First-principles data

HSE predicts that monoclinic Li4H2O2BrCl (Pm, monoclinic) has a calculated band gap of 5.16 eV.
HSEsol gives CuZn2BS4 (I-4) a calculated band gap of 3.12 eV.
PBEsol0 gives rhombohedral ordered Ga0.5Al0.5As0.5Sb0.5 (R3m, rhombohedral) ([11-20]–[0001] shear strain: +3%) a calculated band gap of 1.09 eV.
GGA-PBEsol gives stannite SnZnCu2S4 (+2.25% uniaxial deformation along [100], cell otherwise fixed) a calculated band gap of 0.00 eV.
LDA gives monoclinic ordered BiSeI0.25Br0.5Cl0.25 (Cm, monoclinic) a calculated band gap of 1.05 eV.
GGA-PBEsol predicts that tetragonal ordered CuIn0.5Al0.5Se2 (I-4, tetragonal) (+1.5% (001) biaxial strain) has a calculated band gap of 0.21 eV.
HISS predicts that TiPd7 (Fm-3m) (-1.5% biaxial strain in the (001) plane) has a calculated band gap of 0.00 eV.
HSE12 gives trigonal Ga2Ag2LaSr (P-3m1, trigonal) (+2.4% strain applied along the [11-20] axis) a calculated band gap of 0.00 eV.
HSE gives VAl2W3 (P4/mmm) a calculated band gap of 0.00 eV.
LDA gives orthorhombic Rh3Ru (Pmmm, orthorhombic) a calculated band gap of 0.00 eV.
mBJ predicts that monoclinic Sc2Sr2O5 (C2/m, monoclinic) (at a pressure of 10 GPa) has a calculated band gap of 4.80 eV.
HISS predicts that orthorhombic In3P2As (C222, orthorhombic) has a calculated band gap of 1.35 eV.
mBEEF gives tetragonal WCdS4 (I41/a, tetragonal) a calculated band gap of 0.62 eV.
HSE predicts that Zr3SSeTe4 (P3m1) (-1% biaxial strain in the (0001) plane) has a calculated band gap of 0.00 eV.
HSE predicts that trigonal CuLaMgP2 (P3m1, trigonal) (-1.6% (11-20) biaxial strain) has a calculated band gap of 1.11 eV.
HSE predicts that monoclinic YIn3Sc2N6 (C2/m, monoclinic) has a calculated band gap of 3.06 eV.
HSE predicts that tetragonal ordered Mg0.5Zn0.5Sr (P4/mmm, tetragonal) has a calculated band gap of 0.00 eV.
HSE predicts that Sr3N2 (C2/m) has a calculated band gap of 1.59 eV.
HSE predicts that orthorhombic TiV3C4 (Cmmm, orthorhombic) has a calculated band gap of 0.00 eV.
HSE12s+SOC gives tetragonal LaBa3N4 (I4/mmm, tetragonal) a calculated band gap of 0.00 eV.
HSE gives orthorhombic MoTaAs2 (Imm2, orthorhombic) (-1% (100) biaxial strain) a calculated band gap of 0.00 eV.
evGW@r2SCAN gives orthorhombic BaSi2 (-0.8% (010) biaxial strain) a calculated band gap of 1.50 eV. Measurements on unstrained BaSi2 (Pnma) find a band gap of 1.3 eV.
optB88-vdW predicts that trigonal AlGaIn4As6 (P3m1, trigonal) has a calculated band gap of 0.00 eV.
PBEsol+DMFT predicts that tetragonal CuPt3Co2 (P4/mmm, tetragonal) has a calculated band gap of 0.00 eV.
DD-r2SCANH predicts that orthorhombic ordered Ga0.2Al0.8N (Imm2, orthorhombic) has a calculated band gap of 5.30 eV.
HSE12s gives tetragonal GeSi2 (I41/amd, tetragonal) a calculated band gap of 1.03 eV.
GGA-PBEsol predicts that AuAs (P21/m) has a calculated band gap of 0.00 eV.
r²SCAN predicts that orthorhombic Be3CdS3Se (Pmm2, orthorhombic) (+3% uniaxial deformation along [100], cell otherwise fixed) has a calculated band gap of 2.95 eV.
BLYP gives RbCdIrBr4Cl2 (C2) a calculated band gap of 1.64 eV.
vdW-DF-C09 predicts that tetragonal LiLaOSe (P4/nmm, tetragonal) has a calculated band gap of 2.90 eV.
optB88-vdW gives orthorhombic SnCu2SeTe2 (Cmc21, orthorhombic) a calculated band gap of 0.00 eV.
HSE predicts that tetragonal WGe2 (I4/mmm, tetragonal) (+1% strain applied along the [110] axis) has a calculated band gap of 0.00 eV.